Calculated properties

crystal & system & method & remark & NQCC C_Q for ¹⁷O [MHz] \\
\hline
melt-quenched amorphous InGaZnO$_4$ (quench rate 270 K/ps) & O atom (bonded to 1 In and 2 Ga; 3.30 Å from the defect) at an O vacancy holding two H (charge 0; as two H on metals; the missing O was bonded to 2 In and 2 Ga; nearest metals Ga at 1.8 Å, In at 2.1 Å, Ga at 2.4 Å, In at 2.5 Å and In at 3.6 Å) & LAK on r2SCAN geometries & such values missed their lab check; a learned potential made the glass & 5.55 \\